Within HSE06, the (01-18) As2Te2Se surface (R-3m, #166) (top layer Te, then As, from the bulk band edges) is found to have an electron affinity (EA) of 4.27 eV. Within r2SCAN, the (1 0 1) Mn3GeC surface (I4/mcm, #140) (top layer Mn, then MnGe and, on the other side, top layer C, then Mn) is found to have an average surface energy of 1.84 J/m^2 and a directionally averaged mean tensile surface stress f of 0.5 N/m.